{"formula": "Ga₈Te₂Se₅S", "sg": "P1", "case": "Cl incorporated on the Te sublattice (Cl_Te) (site 2 of 2), site fraction 1/4", "xc": "rVV10", "substitutional energy [eV]": -0.57}
{"formula": "HfPd5Al", "sg": "P4/mmm", "case": "Pt substituting for Pd (12-fold site), 1 in 20", "xc": "r2SCAN", "substitutional energy [eV]": -0.34}
{"formula": "Ac₃O₄I", "sg": "P4/mmm", "case": "Te incorporated on the I sublattice (Te_I), site fraction 1/4", "xc": "r2SCAN+D3(BJ)-ATM", "substitutional energy [eV]": 2.38}
{"formula": "Pd₄Zn₂SnGe", "sg": "P4/mmm", "case": "Li incorporated on the Zn sublattice (Li_Zn) (8-fold site), site fraction 1/8", "xc": "r2SCAN", "substitutional energy [eV]": -0.78}
{"formula": "BaSrSn2Se4", "sg": "P2/m", "case": "Ge substituting for Sn (site 1 of 2), 1 in 8", "xc": "r2SCAN", "remark": "doubtful: it includes the strain energy of another functional's geometry", "substitutional energy [eV]": 0.62}
{"formula": "Sc₃GaCN", "sg": "P3̄m1", "case": "Ge incorporated on the Ga sublattice (Ge_Ga), site fraction 1/6", "xc": "PBEsol", "substitutional energy [eV]": -0.60}
{"formula": "AuZnGe", "sg": "F4̄3m", "case": "Ni incorporated on the Zn sublattice (Ni_Zn), site fraction 1/8", "xc": "PBEsol", "substitutional energy [eV]": 0.74}
{"formula": "Zr₃GaN₂", "sg": "P6₃/mmc", "case": "Al incorporated on the Ga sublattice (Al_Ga), site fraction 1/6", "xc": "r2SCAN", "substitutional energy [eV]": 0.25}
{"formula": "chalcopyrite AgAlS₂", "case": "Hg incorporated on the Al sublattice (Hg_Al), site fraction 1/8", "xc": "r2SCAN", "substitutional energy [eV]": 3.98}
{"formula": "MoReS₃Te", "sg": "Pm", "case": "Bi incorporated on the Mo sublattice (Bi_Mo) (3-fold site), site fraction 1/4", "xc": "rVV10", "substitutional energy [eV]": 3.61}
{"formula": "In₄Al₃As₇", "sg": "Imm2", "case": "S incorporated on the As sublattice (S_As) (next to 3 Al and 1 In), site fraction 1/14", "xc": "LDA", "remark": "doubtful: it includes the strain energy of another functional's geometry", "substitutional energy [eV]": -0.11}
{"formula": "Cs2PdH2", "sg": "Pnnm", "case": "Au substituting for Pd, 1 in 6", "xc": "HSE06", "remark": "doubtful: it includes the strain energy of another functional's geometry", "substitutional energy [eV]": 1.03}
{"formula": "PtAg₃", "sg": "Pm3̄m", "case": "Zn incorporated on the Pt sublattice (Zn_Pt), site fraction 1/8", "xc": "PBEsol", "substitutional energy [eV]": -0.49}
{"formula": "PtSeTe", "sg": "C2/m", "case": "vanadium incorporated on the Pt sublattice (next to 6 Se), site fraction 1/12", "xc": "rVV10", "substitutional energy [eV]": -0.43}
{"formula": "Sn₅S₆Se₄", "sg": "Cm", "case": "P incorporated on the Se sublattice (P_Se) (site 3 of 4), site fraction 1/8", "xc": "rVV10", "remark": "doubtful: it relaxed to a cell whose proportions differ from the given one's by over 8%", "substitutional energy [eV]": 1.47}
{"formula": "MgNi2Sb", "sg": "Fm-3m", "case": "Pb substituting for Sb, 1 in 8", "xc": "LAK", "remark": "doubtful: it includes the strain energy of another functional's geometry", "substitutional energy [eV]": 1.14}